At the r2SCAN molecular dynamics level, the recoil ejection of HfBr from the surface of monoclinic HfO2(-111), initially bare, with O replaced by 2 Br at 3.1 per nm² (kick along the outward normal to the group HfBr as a whole with ligands that it shared with its neighbours, which has 4 Hf-O, 1 Hf-Br and 1 Br-Hf bonds to the surface and whose Hf lies 2.50 Å below the highest atom, 1.31 nm² cell at 0 K, one trajectory after a recoil of 27.44 eV) shows an ejection angle from the surface normal as the HfBrO2 clears the surface of 27 °, a lateral center-of-mass kinetic energy of HfBrO2 upon detachment from the surface of 0.92 eV, an internal kinetic energy E_kin,int of HfBrO2 on clearing the surface of 2.43 eV, a kinetic energy E_k of the slab as the HfBrO2 comes free of the surface of 3.49 eV and a max atomic displacement (slab atoms, at the time of HfBrO2 escape) of 0.73 Å.
At the r2SCAN molecular dynamics level, the recoil ejection of MoN from the surface of surface obtained by adding 4.8 N atoms per nm² to bare Mo(110) (kick along the outward normal to the group MoN as a whole with ligands that it shared with its neighbours, which has 10 Mo-Mo, 1 Mo-N and 2 N-Mo bonds to the surface and whose Mo lies 0.94 Å below the highest atom, 0.84 nm² cell at 0 K, one trajectory after a recoil of 10.92 eV) shows an emission angle with respect to the normal at the moment the molybdenum escapes the surface of 38 °, an in-plane E_k of the Mo recoil as it escapes the surface of 0.22 eV, a total kinetic energy of the slab atoms at the moment the Mo comes clear of 2.10 eV and a max. displacement in the slab as the Mo gets clear of 0.95 Å.
According to r2SCAN molecular dynamics, the recoil ejection of AlF from the surface of rearranged form of amorphous Al2O3 with OH, then modified (added HF: 3.6 per nm²) (kick along the outward normal to the group AlF as a whole with ligands that it shared with its neighbours, which has 5 Al-O and 1 F-Al bonds to the surface and whose Al lies 3.63 Å below the highest atom, 1.11 nm² cell at 0 K, one trajectory after a recoil of 24.94 eV) (remark: a learned potential made the glass) has an ejection angle from the surface normal as the AlF(OH) clears the surface of 46 °, a lateral center-of-mass kinetic energy of AlF(OH) upon detachment from the surface of 1.62 eV, an internal kinetic energy E_kin,int of AlF(OH) on clearing the surface of 2.82 eV, a kinetic energy E_k of the slab as the AlF(OH) comes free of the surface of 3.00 eV and a max atomic displacement (slab atoms, at the time of AlF(OH) escape) of 1.37 Å.